formula	system	theory	remark	shortest bond length Zr-O [Å]	longest bond length Zr-O [Å]	shortest bond length Zr-O (to the adsorbate) [Å]	longest bond length Zr-O (to the adsorbate) [Å]
bare, unpassivated (001) surface of the monoclinic polymorph of ZrO$_2$	surface Zr atom (bonded to 4 O, and to 2 O of the adsorbate; 0.8 Å below the adsorbate-free surface's top heavy atom) beside reacted acetylacetone (enol) (split into C5H7O2 (on Zr) and H (on O)), adsorbed at a surface density of 0.93 × 10¹⁴ per cm²	r2SCAN+rVV10	the surface is metastable, as it has a lower form; other products may be lower	1.93	2.21	2.17	2.23